In2CeNaBr6 (space group #146) / HSE06 hybrid DFT / sizes of the largest moments within atomic spheres (Ce): 0.99 μB
ScCuS2 (space group #10) / r2SCAN meta-GGA / gap slope with pressure: -30.6 meV/GPa / computed gap slope with log volume: 2.41 eV / computed least direct gap slope with log volume: 0.51 eV / hydrostatic bulk modulus: 78.9 GPa
Sn2In2Ba3 (space group #12) / r2SCAN meta-GGA / permittivity at 633 nm (ε1): 7.8 / permittivity at 633 nm (ε2): 13
SnRh5Ge (space group #123) / r2SCAN meta-GGA / states at the Fermi level: 0.78 per eV per atom
Cr5Te6Se2 (space group #12) / r2SCAN meta-GGA / electrons per atom (filled shells, Cr 3d): 4.9 / band centre from the Fermi level (filled shells, Cr 3d): -2.04 eV / electrons per atom (filled shells, Te 5s): 1.8 / band centre from the Fermi level (filled shells, Te 5s): -11.07 eV / electrons per atom (filled shells, Te 5p): 4.4 / band centre from the Fermi level (filled shells, Te 5p): -2.67 eV
PdTi6Ge2 (space group #189) / r2SCAN meta-GGA / states at the Fermi level per eV per atom of its element (Ti 3d): 0.69 / states at the Fermi level per eV per atom of its element (Pd 4d): 0.12 / states at the Fermi level per eV per atom of its element (Ge 4s): 0.008 / states at the Fermi level per eV per atom of its element (Ge 4p): 0.11
MgPdAgZn (space group F-43m) / r2SCAN meta-GGA / elastic constant (C11): 121 GPa / elastic constant (C12): 102 GPa / elastic constant (C44): 63.1 GPa
Ti5Ru4Ga (space group P4/mmm) / r2SCAN meta-GGA / mean interband ε2 from 800 to 2500 nm: 35
Ti3ZrBa4O12 (space group #166) / GW (G₀W₀@r²SCAN) / computed least direct gap: 4.03 eV / quasiparticle weight at valence top: 0.74 / quasiparticle weight at conduction bottom: 0.77 / computed band gap with spin-orbit coupling: 4.03 eV / computed least direct gap with spin-orbit coupling: 4.03 eV
Y2NS (space group R-3m) / r2SCAN meta-GGA / interband ε2 (3 eV): 1.2 / interband ε2 (5 eV): 5.1
Hf6CN (space group #163) / r2SCAN meta-GGA / reflectance (450 nm): 50 % / reflectance (550 nm): 51 % / reflectance (633 nm): 48 % / reflectance (650 nm): 48 %
Ti3Se (space group I-4) / r2SCAN meta-GGA / volume: 16 Å³/atom
tantalum trisulfide (space group #12) / r²SCAN+rVV10 / permittivity at 633 nm (ε1): 10 / permittivity at 633 nm (ε2): 2.4
filled skutterudite InCo4Sb12 / r2SCAN meta-GGA / bulk modulus: 90 GPa
U2Cs3Ge2O11 (space group #14) / r²SCAN+U / other spins edge below the valence band top: 1.13 eV / other spins edge above the conduction band bottom: 0.01 eV
GaAgGeO4 (space group #82) / HSE06 hybrid DFT / computed least direct gap: 3.32 eV / computed band gap with spin-orbit coupling: 2.86 eV